First-principles data

formula & space group & functional & volume per atom [Å³/atom] \\
\hline
monoclinic Mn2TiO6 & Cm, #8 & r²SCAN+U & 10.2 \\
YPd2B2C & I4/mmm & r2SCAN & 12.7 \\
monoclinic K2NaSbSeS3 & Cm, #8 & r²SCAN+rVV10 & 26.9 \\
triclinic In16O19F5 & P1, #1 & r²SCAN+rVV10 & 13.8 \\